formula; symmetry; functional; result
SrMnPF; P4/nmm; r2SCAN; "elastic constant (C11) 134 GPa; elastic constant (C12) 21.7 GPa; elastic constant (C13) 40.6 GPa; elastic constant (C33) 93.0 GPa; elastic constant (C44) 39.8 GPa; elastic constant (C66) 39.4 GPa"
W-Co-Rh compound W2Co3Rh3; Pm, No. 6; r2SCAN; elastic constant (C46) 1.9 GPa